1. NH₂ adsorbed on Si-terminated tetragonal MoSi₂(112), 1.24 nm² surface supercell: rev-vdW-DF2 (remark: not checked against measurements; the surface itself rearranges; may be far too high, as forms that rebuild the surface were set aside) mean formation energy per adsorbate (16.1 per nm², against NH3(g) and H2(g)) -0.19 eV
2. HCOO on Mo(321), 1.11 nm² surface supercell: RPBE//rev-vdW-DF2 mean formation energy per adsorbate (10.8 per nm², against H2O(g), CH4(g) and H2(g)) 1.86 eV, mean formation energy per adsorbate (11.7 per nm², against H2O(g), CH4(g) and H2(g)) 2.03 eV
3. overlayer of SiF on Si-terminated C54-phase TiSi₂(111), 1.36 nm² surface supercell: r2SCAN+rVV10//rev-vdW-DF2 (remark: not checked against measurements; the surface itself rearranges; at best metastable in rev-vdW-DF2) mean formation energy per adsorbate (13.2 per nm², against HF(g), SiH4(g) and H2(g)) -1.09 eV
4. H/Ir(211) adlayer system with atomic H, 1.09 nm² surface supercell: rev-vdW-DF2 mean formation energy per adsorbate (0.9 per nm², against H2(g)) -0.77 eV, mean formation energy per adsorbate (5.5 per nm², against H2(g)) -0.80 eV, mean formation energy per adsorbate (9.1 per nm², against H2(g)) -0.66 eV, mean formation energy per adsorbate (11.0 per nm², against H2(g)) -0.63 eV, mean formation energy per adsorbate (12.8 per nm², against H2(g)) -0.58 eV, mean formation energy per adsorbate (14.6 per nm², against H2(g)) -0.54 eV
5. NH on W(110), 1.14 nm² surface supercell: r2SCAN+rVV10//rev-vdW-DF2 mean formation energy per adsorbate (12.3 per nm², against NH3(g) and H2(g)) -1.45 eV, mean formation energy per adsorbate (14.1 per nm², against NH3(g) and H2(g)) -1.38 eV
6. an adlayer of RhCp on Rh(211), 1.78 nm² cell: RPBE//rev-vdW-DF2 (remark: not checked against measurements) mean formation energy per adsorbate (4.5 per nm², against Rh(s), CH4(g) and H2(g)) 6.69 eV
7. layer of adsorbed CH₃C on the Si-terminated PtSi(011) slab (axes labelled so that b < a < c), 1.58 nm² surface supercell: r2SCAN+rVV10//rev-vdW-DF2 (remark: not checked against measurements; the surface itself rearranges) mean formation energy per adsorbate (2.5 per nm², against CH4(g) and H2(g)) 2.52 eV, mean formation energy per adsorbate (3.8 per nm², against CH4(g) and H2(g)) 2.52 eV, mean formation energy per adsorbate (7.6 per nm², against CH4(g) and H2(g)) 2.67 eV, mean formation energy per adsorbate (8.9 per nm², against CH4(g) and H2(g)) 2.84 eV
8. an adlayer of atomic F on Co/Si-terminated CoSi2(110), 1.21 nm² cell: r2SCAN+rVV10//rev-vdW-DF2 (remark: not checked against measurements; lies above a mixture of thinner and denser layers in rev-vdW-DF2) mean formation energy per adsorbate (4.9 per nm², against F2(g)) -4.03 eV
9. EtCp-covered Ru(0001), 1.02 nm² surface supercell: r2SCAN+rVV10//rev-vdW-DF2 (remark: not checked against measurements) mean formation energy per adsorbate (1.0 per nm², against CH4(g) and H2(g)) 5.09 eV, mean formation energy per adsorbate (2.0 per nm², against CH4(g) and H2(g)) 5.37 eV, mean formation energy per adsorbate (2.9 per nm², against CH4(g) and H2(g)) 5.56 eV, mean formation energy per adsorbate (3.9 per nm², against CH4(g) and H2(g)) 6.28 eV
10. B/Cu(111) adlayer system with atomic B, 0.9 nm² surface supercell: optB88-vdW//rev-vdW-DF2 mean formation energy per adsorbate (1.1 per nm², against BH3(g) and H2(g)) 1.01 eV, mean formation energy per adsorbate (23.3 per nm², against BH3(g) and H2(g)) -0.64 eV
11. an adlayer of CHC on Ni-terminated δ-Ni2Si(100) (axes b < a < c), 1.05 nm² cell: optB88-vdW//rev-vdW-DF2 (remark: not checked against measurements; the surface itself rearranges; at best metastable in rev-vdW-DF2) mean formation energy per adsorbate (11.5 per nm², against CH4(g) and H2(g)) 4.11 eV
12. surface-bound Al(CH₃) on the mixed Al/Co-terminated (110) plane of CoAl, 0.91 nm² surface supercell: optB88-vdW//rev-vdW-DF2 (remark: not checked against measurements) mean formation energy per adsorbate (1.1 per nm², against Al(s), CH4(g) and H2(g)) -1.01 eV, mean formation energy per adsorbate (2.2 per nm², against Al(s), CH4(g) and H2(g)) -1.06 eV, mean formation energy per adsorbate (3.3 per nm², against Al(s), CH4(g) and H2(g)) -1.07 eV, mean formation energy per adsorbate (4.4 per nm², against Al(s), CH4(g) and H2(g)) -1.10 eV, mean formation energy per adsorbate (6.6 per nm², against Al(s), CH4(g) and H2(g)) -1.07 eV, mean formation energy per adsorbate (7.7 per nm², against Al(s), CH4(g) and H2(g)) -0.97 eV